{"compound": "BiAl2SbTe4", "space_group": "P2/m, #10", "system": "under an applied pressure of 1 GPa", "method": "r2SCAN", "cell parameter a [Å]": 7.119, "unit-cell edge length b [Å]": 4.051, "lattice constant c [Å]": 7.971, "crystal density [g/cm³]": 6.739, "average nearest-neighbor distance ⟨d_NN⟩ [Å]": 2.932, "shortest center-to-vertex distance in the Bi coordination polyhedron [Å]": 3.189}
{"compound": "InIr2Y2", "space_group": "Immm, #71", "system": "(100) biaxial strain, ε = -3%", "method": "r2SCAN", "cell parameter a [Å]": 4.515, "unit-cell edge length b [Å]": 5.716, "lattice constant c [Å]": 8.071, "crystal density [g/cm³]": 10.80, "average nearest-neighbor distance ⟨d_NN⟩ [Å]": 2.712, "shortest center-to-vertex distance in the Ir coordination polyhedron [Å]": 2.538}
{"compound": "Pb3Se4", "space_group": "Pbam, #55", "method": "PBEsol", "cell parameter a [Å]": 7.808, "unit-cell edge length b [Å]": 11.62, "lattice constant c [Å]": 4.328, "crystal density [g/cm³]": 7.928, "average nearest-neighbor distance ⟨d_NN⟩ [Å]": 2.887}
{"compound": "HfZrPtTe6", "space_group": "P3m1", "method": "r²SCAN+D3(BJ)", "cell parameter a [Å]": 3.986, "lattice constant c [Å]": 19.02, "crystal density [g/cm³]": 7.810, "average nearest-neighbor distance ⟨d_NN⟩ [Å]": 2.823}